[RPBE on r²SCAN+rVV10 geometries] short-circuited Ru(0001)/Pca2_1-Hf0.5Zr0.5O2(111)/Ru(0001) heterostructure, 6 cation planes thick, ordered alloy, hcp Ru strained to fit the film, abrupt single-domain model, polarization counted from cubic fluorite, with Sn in place of all the outermost cations at its top interface, at the bottom electrode (remark: the same calculation in r2SCAN+rVV10 missed its lab check; includes any change in the interface's bonding): change in electron barrier height on polarisation reversal (pointing away from the electrode minus towards it) = -0.24 eV
[r²SCAN+rVV10] initially bare 4H-SiC(11-20) slab + 7.5 Br nm⁻², removal of one surface atom as SiBr4(g), 1.07 nm² cell (remark: not checked against measurements; an upper bound): removal energy of the most easily removed site found, with surface species providing any ligands = 3.91 eV
[r²SCAN+rVV10] hydroxylated α-cristobalite SiO2(101) (single silanols, 4.9 OH/nm²), gain peak (mostly the bend of OH bonded to Si; the higher in wavenumber of 2 such) in the infrared difference spectrum (after less before, reacting groups only, field normal to the surface, 20 cm-1 line width) of the step O-H* + SiMe3(NC4H8) → O-SiMe2(NC4H8)* + CH4, 1.6 nm² cell (remark: not checked against measurements; the product may have lower forms): IR intensity increase ΔI per cell, as one line of the same peak height = 29 km/mol
[LDA] Sr-doped wurtzite Zn0.67Mg0.33O with Sr on 16.7% of cation sites, stress-free, one quasi-random Zn24Mg16Sr8O48 cell, single domain (remark: the same calculation in r2SCAN+rVV10 missed its lab check): d33 = 20.6 pm/V, d31 = -9.9 pm/V, d15 = -16.7 pm/V, d33,f of a substrate-clamped film along the c axis = 9.01 pm/V
[RPBE on r²SCAN geometries] initially adsorbate-free Cu(111) slab with N added at an areal density of 6.1 nm⁻², recoil ejection of CuN from the surface, kick along the outward normal to the group CuN as a whole with ligands that it shared with its neighbours, which has 5 Cu-Cu, 1 Cu-N and 3 N-Cu bonds to the surface and whose Cu is outermost, 0.66 nm² cell at 0 K (remark: the same calculation in r2SCAN missed its lab check on differences between elements' cohesive energies): E_removal (neutral CuN to infinite separation, unrelaxed) = 5.66 eV
[LAK on r²SCAN geometries] amorphous In-Ga-Zn oxide (In:Ga:Zn = 3:1:1), Ga atom (bonded to 5 O at 1.89 to 2.07 Å), defect-free, quenched sample 7 (remark: such values missed their lab check; a learned potential made the glass): ⁷¹Ga quadrupolar coupling constant C_Q = -15.0 MHz
[ωB97M-V/SMD//B3LYP-D4] aqueous HO2⁻ etching of the Ti-N bond in Ti(OH)3-NHTi(OH)3, the O-O bond of the etchant unbroken (cluster model of oxidised TiN_x surfaces), 3 further explicit waters, etchant at 1 mol/L, an alternative to the lowest path found, a path on which the metal first binds the new group (remark: this method missed its lab check; the metal has fewer neighbors than in many solids, so may react far more easily than its film; the metal may hold too few waters; ωB97M-V's barriers on metals are below measured ones; forms with a further bridge, which can be much lower, were left out): ΔG‡(25 °C, largest rise from reactants or any earlier minimum) = 24.7 kJ mol⁻¹
[r²SCAN+rVV10] clean Y2O3(111) (bixbyite, space group Ia-3), surface Y atom (bonded to 5 O, and to O of the adsorbate; 0.8 Å below the adsorbate-free surface's top heavy atom) beside reacted acetylacetone (enol) (split into C5H7O2 (on Y) and H (on O)), coverage 0.52 per nm² (remark: other products may be lower): min. Y-O bond distance = 2.20 Å, maximum Y–O bond length = 2.41 Å, Y–O(ads) bond length = 2.52 Å
[r²SCAN ΔSCF on r²SCAN+rVV10 geometries] clean Rh(111) surface, C atom (in CH3Al; bonded to 3 H and Al) of the adsorbed product of the step AlMe2* → AlMe* + Me* (earlier: AlMe3 monomer dissociates at its bond to Me), coverage 1.01 per nm² (remark: its lab check passed, but had no case like this; the product may have lower forms): EB(C 1s) (EF = 0, calibrated to one experimental line) = 283.50 eV
[LAK on r²SCAN geometries] non-crystalline Ga-Zn oxide of metal composition Ga:Zn = 1:5, Zn atom (bonded to 4 O; 3.51 Å from the defect) at an O vacancy holding one H (charge -1; as H on metal; the missing O was bonded to 1 Ga and 3 Zn; nearest metals Ga at 1.7 Å, Zn at 1.8 Å, Zn at 2.3 Å, Zn at 2.6 Å and Zn at 3.1 Å) (remark: such values missed their lab check; a learned potential made the glass; it may ionize in a larger cell; metals trap two of the electrons, and in HSE06 such forms are almost never as stable as charge +1): ⁶⁷Zn quadrupolar coupling constant C_Q = -24.0 MHz
[PBEsol on HSE06 geometries] 2H-AlN, W-for-Al substitution, charge +1, spin 1, about C3v symmetry, nucleus: N with 4 Al at 1.91 to 1.99 Å and 1 W at 2.72 Å, 2.72 Å from the atom with the most spin: ¹⁴N Fermi contact hyperfine constant = -0.17 MHz, ¹⁴N dipolar HFCC A_dip (A∥ = A_iso + 2A_dip) = -0.09 MHz, ¹⁴N NQCC = 0.99 MHz, N↑ − N↓ in the atom's Voronoi cell = 0.014 electrons
[PBE0-D3(BJ)] gas-phase reaction RhCl(PF3)2 + SiH4 → RhH(PF3)2 + SiH3Cl (remark: not checked against measurements): entropy of reaction at 298 K and 1 bar = 25 J/(mol K)
[PBEsol on r²SCAN geometries] an extra Y atom in amorphous W50Si20N30, relaxed from the largest voids, mean over sites (remark: the same calculation in r2SCAN missed its lab check; a learned potential made the glass; other atoms move most in some hops; a lower path may be missing; single hops understate the barrier to diffusion): lowest single-hop migration barrier = 2.30 eV
[LDA] hcp Ru (20-21)[1-210] symmetrical tilt grain boundary containing Mn, substituting for Ru, 1.39 solute atoms per nm²: Mn impurity moment = 2.64 Bohr magnetons
[PBEsol ΔSCF on r²SCAN+rVV10 geometries] bare W(110), C atom (bonded to H and 2 C, and to 3 W of the surface) of intact adsorbed (benzene)(1,3-cyclohexadiene)ruthenium, coverage 0.88 per nm² (remark: its lab check passed, but had no case like this; partly dissociated, with a bond stretched by over 18%): EB(C 1s) (EF = 0, calibrated to one experimental line) = 284.89 eV
[HISS] regular Si-O bond in the near-interface region of SiO2 on the (001) surface of Si0.5Ge0.5 strained to Si, 0.6 Å into the Si0.5Ge0.5 from interface 1, total charge 0, reaction: Si-O + NH3 → Si-NH2 + H-O (remark: one path at one site in one model; the bonds that change differ from those named; not checked against measurements): initial-state energy relative to the isolated neutral site and gas-phase NH3 = 0.53 eV, ETS − E(site⁰) − E(NH3, gas) = 2.29 eV, relative energy of the final state (zero: separated neutral site and NH3 gas molecule) = 1.97 eV
[r²SCAN-D4//ωB97X-D3(BJ)] the gas-phase ligand exchange GaH2(C2H5) + AlH3 → GaH3 + AlH2(C2H5) (remark: not checked against measurements): 298 K reaction enthalpy = -8.9 kJ mol⁻¹
[r²SCAN] non-crystalline Ga-Zn oxide of metal composition Ga:Zn = 1:1, O atom (neighbours Ga at 1.87 Å (which has 5 O), Zn at 1.93 Å (4 O), Zn at 2.00 Å (3 O); 3.2 Å from the defect) at an O vacancy (charge 0; the missing O was bonded to 1 Ga and 3 Zn; nearest metals Zn at 1.6 Å, Zn at 1.6 Å, Zn at 1.9 Å, Ga at 2.2 Å and Ga at 3.2 Å) (remark: such values missed their lab check; a learned potential made the glass): oxygen-17 quadrupolar coupling C_Q = 4.68 MHz, EFG tensor asymmetry = 0.56
[r²SCAN on r²SCAN+rVV10 geometries] ZnO(10-10) (wurtzite), hydroxylated, with 3.0 terminal OH/nm², 3.0 bridging OH/nm² and 3.0 H2O/nm², surface O atom (bonded to H and Zn, and to In of the adsorbate; donating an H bond to O; level with the adsorbate-free surface's top heavy atom) beside the adsorbed product of the step O-H* + InMe3 → O-InMe2* + CH4, coverage 0.75 per nm² (remark: the product may have lower forms): ground-state partial charge on O from Bader analysis = -1.32 e, final-state partial charge on O from Bader analysis, including the charge of the core hole = -0.83 e
[DD-r²SCAN] zinc-blende BN, H interstitial, net spin 1 μB at charge 0 and 0 μB at charge -1, in a metastable form at charge -1 (remark: such values missed their lab check): PL band width W(0 K) for hole capture by the -1 state = 0.83 eV
[r²SCAN] C on O's site with added H near the interface of amorphous Al2O3 on β-Ga2O3(-201), 0.8 Å into the β-Ga2O3 from interface 1 (remark: one site in one model; not checked against measurements): energy required to remove the H atom to a free neutral atom at fixed defect charge 0 = 2.59 eV, energy required to remove the H atom to a free neutral atom at fixed defect charge -1 = 3.59 eV, binding energy (positive if bound) relative to a free H atom (Fermi level at the CBM of β-Ga2O3) = 3.59 eV
[r²SCAN ΔSCF on r²SCAN+rVV10 geometries] clean Ir(111) surface, surface Ir atom (bonded to 9 Ir, and to N of the adsorbate; 0.1 Å above the adsorbate-free surface's top heavy atom) beside intact adsorbed tBuNH2, coverage 0.98 per nm² (remark: its lab check passed, but had no case like this): EB(Ir 4f7/2) (EF = 0, calibrated to one experimental line) = 60.67 eV, Ir 4f7/2 core-level shift with respect to the substrate line = -0.14 eV, initial-state Ir 4f7/2 chemical shift referenced to the substrate signal = -0.23 eV, Ir 4f7/2 core-level shift from the substrate line (final-state part only) = 0.09 eV
[HSE06 ΔSCF on r²SCAN+rVV10 geometries] fluorinated m-HfO2(001) with 7.6 bridging F/nm², C atom (bonded to 4 F) of intact adsorbed CF4, coverage 0.95 per nm² (remark: not checked against measurements; one of several forms of this termination; the surface is metastable, as it has a lower form): EB(C 1s) − EB(C 1s of C bonded to 4 F in gas-phase CF4) = -0.28 eV
[r²SCAN ΔSCF on r²SCAN+rVV10 geometries] β-Si3N4(0001) surface with 6.0 NH2 and 6.0 NH groups per nm², Hf atom (in a molecule with no bond to the surface; bonded to 4 N) of intact adsorbed Hf(NEt2)4, coverage 0.67 per nm² (remark: not checked against measurements; less sure for a transition metal in a compound): core-level Hf 4f7/2 binding-energy shift (relative to Hf bonded to 4 N in gaseous Hf(NEt2)4) = -0.58 eV, initial-state part of the Hf 4f7/2 shift (relative to Hf bonded to 4 N in gaseous Hf(NEt2)4) = 0.11 eV, final-state (screening) part of the Hf 4f7/2 shift (relative to Hf bonded to 4 N in gaseous Hf(NEt2)4) = -0.69 eV
[r²SCAN] an extra Tl atom in fluorosilicate glass (SiOF) with 7% F, charge 0, mean over cells' lowest sites (remark: the glass is a bond-switching model): Bader partial charge of thallium = 0.17 e, net spin moment = 1 Bohr magnetons
[HSE06] an O vacancy with added 2 H near the interface of amorphous ZrO2 on amorphous SiO2, 0.3 Å into the amorphous ZrO2 from interface 1 (remark: one site in one model; this method missed its lab check): a_iso (91Zr, atom with the most spin, q = +1) = 34.3 MHz
[LDA] Pca2₁ HfO2 with Sr on 6.25% and Nb on 12.5% of the cation sites, stress-free, one quasi-random Hf26Nb4Sr2O64 cell (remark: not checked against measurements): bulk modulus K (VRH) = 220 GPa, shear modulus (Voigt–Reuss–Hill average) = 105 GPa
[G0W0@ωB97X-D3(BJ)//ωB97X-D3(BJ)] gaseous SnBr2, name: tin dibromide (remark: not checked against measurements): binding energy of the occupied level numbered 2 from the HOMO, degenerate sets counted once = 10.3 eV, binding energy of the occupied level numbered 3 from the HOMO, degenerate sets counted once = 10.6 eV, binding energy of the occupied level numbered 4 from the HOMO, degenerate sets counted once = 11.3 eV, binding energy of the occupied level numbered 5 from the HOMO, degenerate sets counted once = 12.1 eV, binding energy of the occupied level numbered 6 from the HOMO, degenerate sets counted once = 15.6 eV, binding energy of the occupied level numbered 7 from the HOMO, degenerate sets counted once = 23.7 eV
[r²SCAN+rVV10] polar orthorhombic ZrO2 (space group 29) with a cation-site Ti fraction of 12.5%, (001) film at 0% biaxial strain, one quasi-random Zr28Ti4O64 cell: mean polar displacement of the anions from their fluorite sites = 0.263 Å, half the trace of the in-plane stress tensor (tensile positive) = -0.2 GPa
[r²SCAN+rVV10] amorphous-phase GeS2, reaction Ge-S + NH3 → Ge-NH2 + H-S of one molecule with one Ge-S bond, at one 2.22 Å bond picked as typical, with the attacked Ge bonded to 4 S, and the leaving S to 2 Ge at an angle of 100° to the bond (remark: this method missed its lab check on reaction energies; a learned potential made the glass; other bonds change too): reaction Gibbs energy at 25 °C and 1 bar partial pressure of each gas = 1.22 eV, reaction Gibbs energy at 400 °C and 1 bar partial pressure of each gas = 1.77 eV, reaction Gibbs energy at 900 °C and 1 bar partial pressure of each gas = 2.46 eV
[r²SCAN-D4/SMD//B3LYP-D4] hydrolysis of the Si-Si bond in Si(SiH3)(OH)2-SiH3 (a cluster model of silicon) in aqueous solution, 6 further explicit waters, in pure water, an alternative to the lowest path found, associative path (remark: this method missed its lab check): ΔG‡(25 °C, largest rise from reactants or any earlier minimum) = 73.5 kJ mol⁻¹
[HSE06] monoclinic (P21/c) ZrO2 where Sc occupies 6.25% of the cation sites and H occupies 3.12% of the anion sites, stress-free, one quasi-random Zr30Sc2O62H2 cell: average clamped static dielectric constant = 18.7, smallest principal component of the clamped static dielectric tensor = 16.0, intermediate principal static dielectric constant (strain-clamped) = 19.5, highest principal component of the static clamped-strain permittivity = 20.6